Calculated properties

Task: estimate the r2SCAN+rVV10 result for the reaction CoCp2 → C10H9Co* + H* (by C-H scission; CoCp2 = bis(cyclopentadienyl)cobalt) on pristine Ru(0001) (slab cell with a surface area of 1.01 nm²).
Answer: atoms-in-molecules (AIM) charge of the reacting C atom at the transition state -0.30 e and atoms-in-molecules (AIM) charge of the reacting H atom at the transition state -0.01 e